DFT results

ordered Sr₀.₅Ca₀.₅Y₂O₄ (#38), (001) plane strained biaxially by -2.4% by PET-OMAD-S (machine-learned potential) => elastic strain energy 12.41 meV atom⁻¹, ⟨σ∥⟩ (tension positive) -5.984 GPa
Co₃NiHf₈ (#123), +2.25% biaxial strain parallel to (001), zero out-of-plane strain by PET-OMat-S (machine-learned potential) => elastic strain energy 16.34 meV atom⁻¹, ⟨σ∥⟩ (tension positive) 6.330 GPa
Ru₅Ir (#65), -3% biaxial strain parallel to (001), zero out-of-plane strain by PET-OMAD-S (machine-learned potential) => elastic strain energy 64.83 meV atom⁻¹, ⟨σ∥⟩ (tension positive) -28.10 GPa
CuNi₅ (#187), (0001) plane strained biaxially by -1.5% by MEAM (force field) => elastic strain energy 6.727 meV atom⁻¹, ⟨σ∥⟩ (tension positive) -6.774 GPa
Cu₂Au₃ (#164), under uniaxial strain of +3.6% in the [112̄0] direction by MACE-MPA-0 (machine-learned potential) => elastic strain energy -0.232 meV atom⁻¹, stress along the uniaxial loading direction (positive for tension) 0.611 GPa
Zn₂MgO₃ (#119), +2% biaxial strain parallel to (110), zero out-of-plane strain by PET-OMat-S (machine-learned potential) => elastic strain energy 7.769 meV atom⁻¹, ⟨σ∥⟩ (tension positive) 4.815 GPa
hexagonal lanthanum oxysulfide, (0001) plane strained biaxially by +4.5% by r²SCAN => elastic strain energy 38.99 meV atom⁻¹, ⟨σ∥⟩ (tension positive) 6.502 GPa
MoN (P63/mmc), +1.6% uniaxial strain along [1-100] by PET-OMat-S (machine-learned potential) => elastic strain energy 3.654 meV atom⁻¹, stress along the uniaxial loading direction (positive for tension) 7.200 GPa
Si2CGe (Pmc21), -1.5% biaxial strain in the (100) plane by CHGNet 0.3.0 (machine-learned potential) (remark: doubtful: it relaxed to a cell whose proportions differ from the given one's by over 8%) => elastic strain energy 3.591 meV atom⁻¹, ⟨σ∥⟩ (tension positive) -2.767 GPa
VHfTi₂N₄ (#160), (0001) plane strained biaxially by +3% by MACE-MPA-0 (machine-learned potential) => elastic strain energy 22.35 meV atom⁻¹, ⟨σ∥⟩ (tension positive) 11.96 GPa
CdPb₂S₂Se (#44), +2.25% shear deformation between [001] and [100] by MACE-MPA-0 (machine-learned potential) => elastic strain energy 0.797 meV atom⁻¹, shearing stress 0.456 GPa
ordered Ga₀.₆Al₀.₄P₀.₈Sb₀.₂ (#160), (112̄0) plane strained biaxially by -2.25% by r²SCAN => elastic strain energy 12.44 meV atom⁻¹, ⟨σ∥⟩ (tension positive) -3.971 GPa
Re₂Ba₆N₆O (#148), +1.6% biaxial strain parallel to (0001), zero out-of-plane strain by PBEsol (remark: doubtful) => elastic strain energy 5.458 meV atom⁻¹
calcium pyroniobate (Ca₂Nb₂O₇) (#12), (001) plane strained biaxially by +2% by PBEsol => elastic strain energy 4.394 meV atom⁻¹, ⟨σ∥⟩ (tension positive) 2.303 GPa
K6AsBi (P-6m2), +0.5% biaxial strain in the (10-10) plane by r²SCAN => elastic strain energy 0.130 meV atom⁻¹, ⟨σ∥⟩ (tension positive) 0.127 GPa
ordered Sc₄.₅Al₁.₅N (#164), (0001) plane strained biaxially by +1.5% by MACE-MPA-0 (machine-learned potential) => elastic strain energy 5.130 meV atom⁻¹, ⟨σ∥⟩ (tension positive) 2.842 GPa
Al₅NiPt₂Co₂ (#38), under uniaxial strain of +2.4% in the [010] direction by MACE-MPA-0 (machine-learned potential) => elastic strain energy 3.328 meV atom⁻¹, stress along the uniaxial loading direction (positive for tension) 3.578 GPa
InAlFe₃Si₃ (#2), (001) plane strained biaxially by -1% by MACE-MPA-0 (machine-learned potential) => elastic strain energy 2.409 meV atom⁻¹, ⟨σ∥⟩ (tension positive) -3.047 GPa
Nb₁₁Ti (#65), under uniaxial strain of -3% in the [100] direction by r²SCAN (remark: doubtful: the k-mesh, or the interpolation on it, may be too coarse) => elastic strain energy 3.578 meV atom⁻¹, stress along the uniaxial loading direction (positive for tension) -1.087 GPa
ordered Sc₂Te₀.₇₅Se₂.₂₅ (#5), (010) plane strained biaxially by +3% by r²SCAN => elastic strain energy 13.11 meV atom⁻¹, ⟨σ∥⟩ (tension positive) 2.670 GPa
ZnMg₂As₂ (#72), +3% strain along the [001] axis, no transverse cell relaxation by PET-OMAD-S (machine-learned potential) => elastic strain energy 4.673 meV atom⁻¹, stress along the uniaxial loading direction (positive for tension) 2.456 GPa
Ga₄In₃Sb₄As₃ (#160), +3.6% biaxial strain parallel to (0001), zero out-of-plane strain by PBEsol => elastic strain energy 25.10 meV atom⁻¹, ⟨σ∥⟩ (tension positive) 3.671 GPa
Fe₅Si₇ (#107), (001) plane strained biaxially by -2% by PBEsol (remark: doubtful) => elastic strain energy 9.205 meV atom⁻¹
Ge₂Si₇C (#44), +4.5% shear deformation between [010] and [100] by r²SCAN => elastic strain energy 6.710 meV atom⁻¹, shearing stress 2.582 GPa
Pt₃Co (#221), (110) plane strained biaxially by +2% by PET-OMat-S (machine-learned potential) => elastic strain energy 12.60 meV atom⁻¹, ⟨σ∥⟩ (tension positive) 6.904 GPa
silicon-III, under uniaxial strain of +1.5% in the [110] direction by PET-OMAD-S (machine-learned potential) => elastic strain energy 1.191 meV atom⁻¹, stress along the uniaxial loading direction (positive for tension) 1.442 GPa
PdSBr (#12), (001) plane strained biaxially by -1.5% by rev-vdW-DF2 => elastic strain energy 2.700 meV atom⁻¹, ⟨σ∥⟩ (tension positive) -1.214 GPa
IrCu5 (R32), -1.5% biaxial strain in the (10-10) plane by PET-MAD-S 1.6 (machine-learned potential) => elastic strain energy 4.840 meV atom⁻¹, ⟨σ∥⟩ (tension positive) -4.261 GPa
B20 cobalt monosilicide (#198), (110) plane strained biaxially by -3% by N12 => elastic strain energy 26.89 meV atom⁻¹, ⟨σ∥⟩ (tension positive) -13.51 GPa
Ga₂CuIr₂FeTi₂ (#115), -1.5% biaxial strain parallel to (001), zero out-of-plane strain by BEEF-vdW (remark: doubtful) => elastic strain energy 8.186 meV atom⁻¹, ⟨σ∥⟩ (tension positive) -6.073 GPa
Ga₂NiFe₄ (#166), (0001) plane strained biaxially by +1.5% by PBEsol (remark: doubtful) => elastic strain energy 6.813 meV atom⁻¹
C40 molybdenum disilicide, under uniaxial strain of +1.5% in the [0001] direction by PBEsol => elastic strain energy 3.310 meV atom⁻¹, stress along the uniaxial loading direction (positive for tension) 5.309 GPa